DFT results

cubic PbTiO₃; HSE06; computed smallest direct gap: 2.773 eV
LaCuOSe (P4/nmm), uniaxial [100] strain of -1%; MACE-MPA-0+D3(BJ) (machine-learned potential); total energy per atom referenced to zero strain: 0.654 meV/atom; tension-positive uniaxial stress: -1.209 GPa
Pb₃ZrTi₂O₉ (Pmm2), (001) plane strained biaxially by +0.5%; PBEsol; longest Ti bond length in the first coordination shell: 2.021 angstrom; ε⊥ (normal to the (001) plane): -0.921 %
Sc2Ge2Te5 (P-3m1), +3% biaxial strain in the (0001) plane, other dimensions held; LDA; hole effective mass (harmonic mean over directions): 0.806 m_0
Y₂Ni₈GaAl (Cmmm); PBEsol; DOS near EF (about ±0.4 eV): 0.666 states/eV per atom; Voigt–Reuss–Hill shear modulus: 73.14 GPa; modulus of elasticity (Hill average): 189.8 GPa
AgGaTe₂ (Aem2); PET-OMat-S (machine-learned potential); configurational energy (I-42d ordering taken as zero): 28.67 meV/atom
ZrSi2C2Sn (Imm2); PBEsol; density: 5.202 g/cm³; average nearest-neighbour interatomic distance: 2.075 angstrom; a: 3.058 angstrom; unit cell dimension b: 3.137 angstrom; unit cell dimension c: 19.31 angstrom; mean distance between the zirconium site and the 2 closest atoms: 2.824 angstrom
Gd2EuO3 (Imm2), +4.5% uniaxial strain along [100]; PBE; a: 4.003 angstrom; unit cell dimension b: 11.43 angstrom; unit cell dimension c: 5.295 angstrom; density: 7.049 g/cm³; average nearest-neighbour interatomic distance: 2.311 angstrom; shortest Gd–neighbor distance in the first coordination shell: 2.272 angstrom